With HSE06, we obtain for interstitial Mn in Si (charge +2, spin 5/2, about Td symmetry, nucleus: Si with 4 Si at 2.35 to 2.43 Å and 1 Mn at 2.48 Å, 2.48 Å from the atom with the most spin, mean of 4 alike) (remark: the isotropic part lacks core polarization) a ²⁹Si A-tensor principal component of least magnitude of 2.85 MHz, an intermediate-magnitude principal value of the ²⁹Si hyperfine tensor of 2.85 MHz and a ²⁹Si principal hyperfine coupling constant of largest magnitude of 5.80 MHz.
With HSE06, we obtain for Mn replacing Si in 4H-SiC (4H polytype, charge +1, spin 1, on the hexagonal site of Si, about C3v symmetry, nucleus: Si with 4 C at 1.88 to 1.90 Å, 3.1 Å from the atom with the most spin, mean of 9 alike) (remark: may be spin-contaminated; the isotropic part lacks core polarization) a ²⁹Si A-tensor principal component of least magnitude of -13.2 MHz, an intermediate-magnitude principal value of the ²⁹Si hyperfine tensor of -13.7 MHz and a ²⁹Si principal hyperfine coupling constant of largest magnitude of -16.7 MHz.
Calculations on Ga on Si's site next to N on O's site in α-quartz SiO2 in P3221 (charge +1, spin 1/2, about C1 symmetry, nucleus: Si with 3 O at 1.59 to 1.63 Å and 1 N at 1.82 Å, 1.82 Å from the atom with the most spin) with HSE06 (remark: the isotropic part lacks core polarization) yield a ²⁹Si A-tensor principal component of least magnitude of 15.5 MHz, an intermediate-magnitude principal value of the ²⁹Si hyperfine tensor of 18.6 MHz and a ²⁹Si principal hyperfine coupling constant of largest magnitude of 19.4 MHz.
With HSE06, we obtain for interstitial C in beta-Si$_{3}$N$_{4}$ (charge +1, spin 1/2, about C1 symmetry, nucleus: Si with 4 N at 1.71 to 1.91 Å, 2.76 Å from the atom with the most spin) (remark: the isotropic part lacks core polarization) a ²⁹Si A-tensor principal component of least magnitude of -51.7 MHz, an intermediate-magnitude principal value of the ²⁹Si hyperfine tensor of -52.3 MHz and a ²⁹Si principal hyperfine coupling constant of largest magnitude of -63.7 MHz.